DFT results

- tetragonal W2B(001) on a rosiaite-type PbSb2O6(10-12) substrate: r2SCAN+rVV10 with HSE06 band edges (remark: this method failed a lab check: a barrier's change between two metals on one substrate) φ_Bn 0.32 eV, φ_Bp 2.89 eV
- fcc Pt(100) on a β-In2S3(001) substrate: r2SCAN+rVV10 with HSE06 band edges (remark: this method failed a lab check: a barrier's change between two metals on one substrate) φ_Bn -0.05 eV, φ_Bp 1.98 eV